Calculated properties

When one Sr atom on free-standing monolayer 1H-MoS2 with two neighbouring empty S columns is calculated with RPBE on r²SCAN+rVV10 geometries (remark: not checked against measurements; assumes that the spin changes freely; a lower state that displaces an atom of the sheet isn't counted), the activation energy for penetration of the sheet from its lowest-energy site is 5.06 eV.

When Hf adatom on free-standing O-doped 1H-MoSe2 monolayer (one upper-face Se replaced by O) is calculated with r²SCAN+rVV10 (remark: not checked against measurements; the highest hop lies on one face, not in the crossing; leaving the opening costs more; at its deepest site the atom has taken the place of one Mo, which it pushed off; a lower state that displaces an atom of the sheet isn't counted), the activation energy for penetration of the sheet from its lowest-energy site is 2.04 eV.